{"formula": "orthorhombic intermetallic Sc2Ir5Sn", "sg": "Pbam", "xc": "r2SCAN meta-GGA", "electronic density of states N(EF) with SO coupling [per eV per atom]": 0.43}
{"formula": "monoclinic intermetallic TiV2W2", "sg": "P21/m", "xc": "r2SCAN meta-GGA", "electronic density of states N(EF) with SO coupling [per eV per atom]": 1.05, "cohesive energy per atom with spin-orbit coupling (SOC) [eV per atom]": 5.83}
{"formula": "tetragonal intermetallic Pd5Ag2Sn", "sg": "I4/mmm", "xc": "r2SCAN meta-GGA", "electronic density of states N(EF) with SO coupling [per eV per atom]": 0.17}
{"formula": "monoclinic intermetallic Sc3Pt3Al8", "sg": "C2/m", "xc": "r2SCAN meta-GGA", "electronic density of states N(EF) with SO coupling [per eV per atom]": 0.34, "cohesive energy per atom with spin-orbit coupling (SOC) [eV per atom]": 4.88}
{"formula": "monoclinic Sr2Pt6GeSi", "sg": "C2/m", "xc": "r2SCAN meta-GGA", "electronic density of states N(EF) with SO coupling [per eV per atom]": 0.29}
{"formula": "hexagonal plutonium nickel phosphide PuNiP", "sg": "P63/mmc", "xc": "r2SCAN meta-GGA", "electronic density of states N(EF) with SO coupling [per eV per atom]": 1.59}
{"formula": "monoclinic intermetallic Ti2RhAu6", "sg": "C2/m", "xc": "r2SCAN meta-GGA", "electronic density of states N(EF) with SO coupling [per eV per atom]": 0.46}
{"formula": "hexagonal magnesium iridium zinc silicide MgIrZnSi", "sg": "P63mc", "xc": "r2SCAN meta-GGA", "electronic density of states N(EF) with SO coupling [per eV per atom]": 0.18, "cohesive energy per atom with spin-orbit coupling (SOC) [eV per atom]": 4.13}